## Na2PdH6 (space group Fm-3m)
PET-MAD-S 1.6 (machine-learned potential) results
polycrystalline longitudinal sound velocity: 4.275 km s⁻¹
v$_t$ (polycrystal): 2.749 km s⁻¹
Debye temperature from elastic constants: 407.2 K

## orthorhombic Cd$_3$Hg$_2$S$_4$Te (space group No. 44)
DFT-r2SCAN results
a-axis length: 4.288 Å
unit-cell parameter b: 4.292 Å
c lattice constant: 29.77 Å
crystal density: 6.027 g/cm3
average nearest-neighbor distance ⟨d$_{NN}$⟩: 2.587 Å
d$_{min}$(S–first shell): 2.556 Å

## tetragonal PdCu (space group No. 123), using the AuCu cell parameters
DFT-r2SCAN results
average nearest-neighbor distance ⟨d$_{NN}$⟩: 2.709 Å
⟨d⟩ from the Pd site to its 12 NNs: 2.742 Å

## monoclinic Pb$_2$CdSn$_3$Te$_6$ (space group No. 12)
DFT-PBEsol results
crystal density: 7.314 g/cm3
average nearest-neighbor distance ⟨d$_{NN}$⟩: 3.098 Å
a-axis length: 19.37 Å
unit-cell parameter b: 4.460 Å
c lattice constant: 8.901 Å
cell angle beta (conventional cell): 103.2 deg

## zircon lutetium orthovanadate, (001) biaxial strain, ε = +2.4%
HSE06+BSE results
remark: doubtful
E$_B$ of the lowest-lying direct exciton: 1.190 eV
lowest bright exciton energy: 4.101 eV
index of refraction at 589 nm (excitons included): 2.147

## HfAl2Mn3 (space group P4/mmm), +1.8% shear strain between [100] and [001]
DFT-r2SCAN results
remark: without LO-TO splitting
highest phonon wavenumber at q = 0 (without LO–TO splitting): 302 cm⁻¹

## CsRbLi2Zn2O4 (space group C222), -1% uniaxial strain along [001]
r2SCAN+D3(BJ)-ATM results
minimum optical phonon frequency ω$_{min}$ at the Γ point (imaginary modes negative): 53.69 cm⁻¹
ε$_∞$ (isotropic average): 3.423
zero-frequency electronic refractive index (directional average): 1.850

## orthorhombic BeZnS$_2$ (space group No. 31)
DFT-HSE06 results
calculated bandgap energy: 3.91 eV

## monoclinic Cd$_2$Sn$_2$NAs$_3$ (space group No. 5)
SOGGA results
B$_0$: 67 GPa

## NiAu4Cd (space group P4/mmm)
DFT-HSE06 results
calculated bandgap energy: 0.00 eV

## CaIr2SiGe (space group I4mm), -1% biaxial strain in the (100) plane
DFT-r2SCAN results
volume per atom: 17.0 Å³ per atom

## triclinic Zn$_4$Hf$_3$SnO$_{12}$ (space group No. 2)
r2SCAN+D3(BJ) results
remark: doubtful: it includes the strain energy of another functional's geometry
ΔH$_f$: -2.57 eV/atom

## tetragonal TiZrGe (space group No. 139)
HSE12+SOC results
calculated bandgap energy: 0.00 eV

## tetragonal In$_2$S$_2$Te (space group No. 109)
PET-MAD-S 1.6 (machine-learned potential) results
ΔH$_f$: -0.67 eV/atom

## La2Rh3Al (space group R-3m)
DFT-PBEsol results
ΔH$_f$: -0.82 eV/atom

## monoclinic Ag$_2$Sb$_2$SeS$_5$ (space group No. 8)
BLYP results
remark: doubtful: it includes the strain energy of another functional's geometry
ΔH$_f$: 0.04 eV/atom

## InBNP (space group Pmc21)
DFT-PBEsol results
remark: without LO-TO splitting
highest phonon wavenumber at q = 0 (without LO–TO splitting): 894 cm⁻¹

## cubic Fr$_2$CsAgF$_6$ (space group No. 225)
WC results
density of states within about 0.2 eV of the Fermi energy: 0.911 states/eV per atom

## cubic TaW$_2$Nb (space group No. 216)
DFT (LDA) results
remark: doubtful
mean Fermi speed: 7.517 10⁵ m/s

## Z-phase NbCrN
WC results
calculated bandgap energy: 0.00 eV

## SrGa2 (space group P6/mmm)
OFR2 results
volume per atom: 25.0 Å³ per atom

## tetragonal lead titanate (space group No. 99), (110) biaxial strain, ε = +1%
DFT-r2SCAN results
remark: doubtful
κ$_l$,avg (300 K): 5.212 W/(m K)
phonon thermal conductivity along the c-axis at 300 K: 3.697 W/(m K)
Tr(κ$_L$)/3 at 300 K with zero isotopic mass variance: 5.224 W/(m K)
measured: unstrained PbTiO3 (P4mm): thermal conductivity = 2 W/(m K) (single crystal)

## cubic Ca$_2$PdAu (space group No. 225), (110) biaxial strain, ε = +1%
AM05 results
remark: without LO-TO splitting
highest phonon wavenumber at q = 0 (without LO–TO splitting): 214 cm⁻¹

## rhombohedral Al$_6$TeO$_{12}$ (space group No. 148)
DFT-HSE06 results
Debye temperature from elastic constants: 821.1 K

## tetragonal Ba$_2$O (space group No. 129)
OFR2 results
density of states within about 0.2 eV of the Fermi energy: 0.612 states/eV per atom

## MgGeN2 (space group R-3m)
DFT-PBEsol results
m$_e$*: 0.39 m_0

## MgHgSe2 (space group I-42d), +2% uniaxial strain along [001], other dimensions held
DFT-r2SCAN results
E$_{strained}$ − E$_{unstrained}$: 2.172 meV atom⁻¹
axial stress under uniaxial loading (tensile positive): 1.235 GPa

## rhombohedral CaCd$_2$ZnTe$_4$ (space group No. 160)
DFT-HSE06 results
ΔH$_f$: -0.81 eV/atom

## Ga5P4Sb (space group Imm2), -0.5% biaxial strain in the (100) plane
DFT-r2SCAN results
E$_{strained}$ − E$_{unstrained}$: 0.593 meV atom⁻¹
average in-plane stress (tensile positive): -0.889 GPa

## tetragonal PdAuCu (space group No. 107)
DFT-PBEsol results
electrical resistivity at 300 K: 2.4 micro-ohm cm

## trigonal Nb$_2$V$_2$Au$_3$ (space group No. 156)
DFT (LDA) results
remark: not the ground state
net spin moment: 0.17 μB/atom

## tetragonal LaScP$_2$ (space group No. 123)
PET-MAD-S 1.6 (machine-learned potential) results
C44: 41.35 GPa
Poisson's ratio (Hill): 0.223
polycrystalline longitudinal sound velocity: 5.835 km s⁻¹
v$_t$ (polycrystal): 3.483 km s⁻¹
Debye temperature from elastic constants: 398.7 K